DFT results

r²SCAN gives La2Ag4ZnGa3 (P-4m2) a bare Drude plasma energy of 4.28 eV, a lowest principal unscreened plasma frequency of 3.64 eV, an energy of the lowest-lying plasmon of 11.62 eV, a plasmonic quality factor −ε1/ε2 at 633 nm of 0.57, an αs (opaque sample) of 35 % and a visible light transmittance of a 10 nm film of 34 %.

r²SCAN+rVV10 gives triclinic CsS3 (cesium sulfide) (P-1, No. 2) an electron effective mass for density of states calculations of 1.7 m₀, a NC (300 K) of 5.3e+19 per cm³, an energy separation to the next conduction band of 0.34 eV, an effective hole mass of 4.4 m₀, a hole density-of-states effective mass of 4.3 m₀ and a valence-band effective DOS at room temperature of 2.2e+20 per cm³.

r²SCAN predicts that cubic HfZrMoPd intermetallic (F-43m, No. 216) has a bare Drude plasma energy of 3.72 eV, an energy of the lowest-lying plasmon of 10.93 eV, a plasmonic quality factor −ε1/ε2 at 633 nm of 0.27, an αs (opaque sample) of 36 %, a visible light transmittance of a 10 nm film of 22 % and an average interband contribution to Im(ε) in the 800–2500 nm range of 63.

r²SCAN predicts that hexagonal EuOHCl (P6_3mc, No. 186) has a Eu local moment of 6.73 Bohr magnetons.